First-principles data

## ordered Ga0.5In0.5As0.5Sb0.5 (space group P3m1)
SevenNet-0 (machine-learned potential) results
ΔEf: -0.2 eV/atom

## AgAlLi2 (space group F-43m)
PBEsol+D3(BJ) results
ΔEf: -0.3 eV/atom

## Nb3NiSi4 (space group Pm)
GGA-PBEsol results
ΔEf: -0.5 eV/atom

## Ba2CaSn3O9 (space group P-3m1)
SCAN results
remark: doubtful: it includes the strain energy of another functional's geometry
ΔEf: -2.5 eV/atom

## ordered AlP0.6As0.4 (space group Cm)
GGA-PBEsol results
ΔEf: -0.5 eV/atom

## Lu2TaNbO8 (space group Immm)
GGA-PBEsol results
ΔEf: -3.2 eV/atom

## AgCoTe4 (space group P2/m)
rev-vdW-DF2 results
ΔEf: -0.1 eV/atom

## Co3Ni2 (space group C2/m)
MACE-MPA-0 (machine-learned potential) results
ΔEf: 0.0 eV/atom

## Mo6AlGe (space group Pm-3)
LDA results
ΔEf: -0.2 eV/atom

## Hg2S2SeZn (space group I-4m2)
MS2 results
remark: doubtful: it includes the strain energy of another functional's geometry
ΔEf: -0.3 eV/atom

## AlGa2LuO6 (space group R3)
r²SCAN results
remark: doubtful: it includes the strain energy of another functional's geometry
ΔEf: -2.8 eV/atom

## CMoNRu (space group P-6m2)
GGA-PBEsol results
ΔEf: 0.2 eV/atom